Calculations on CH₂C(ads) → CHC(ads) + H(ads) on the Ir(100) surface with rev-vdW-DF2 yield a transition-state C–H bond length for the bond being broken of 1.44 angstrom, a rigid-slab imaginary frequency at the first-order saddle point, given as a positive number of 689 1/cm, a net Bader charge of the adsorbate at the transition state of -0.39 e and an E_ZPE(TS) − E_ZPE(IS) of -0.13 eV.
With rev-vdW-DF2, we obtain for the reaction Ru(acac)2(CO)2* → Ru(CH3C(O)CHC(CH2)O)(acac)(CO)2* + H* on Ru(0001) precovered with 7.5 O per nm² (1.59 nm² cell, acac: acetylacetonate) a transition-state C–H bond length for the bond being broken of 1.46 angstrom, a rigid-slab imaginary frequency at the first-order saddle point, given as a positive number of 830 1/cm, a net Bader charge of the adsorbate at the transition state of -0.57 e and an E_ZPE(TS) − E_ZPE(IS) of -0.10 eV.
Calculations on CH₃CH₂OH* → CH₃CHOH* + H* on Mo(110) precovered with 1.7 C₆H₆/nm² (in-plane cell area 1.75 nm²) with rev-vdW-DF2 yield a transition-state C–H bond length for the bond being broken of 1.48 angstrom, a rigid-slab imaginary frequency at the first-order saddle point, given as a positive number of 1028 1/cm, a net Bader charge of the adsorbate at the transition state of -0.43 e and an E_ZPE(TS) − E_ZPE(IS) of -0.18 eV.